First-principles data

Task: estimate the GGA-PBEsol result for a freestanding sheet of zirconium vanadium tungsten telluride (Zr2VWTe8) (remark: not the ground state; doubtful).
Answer: largest single-site spin moment (m_max) 1.429 μB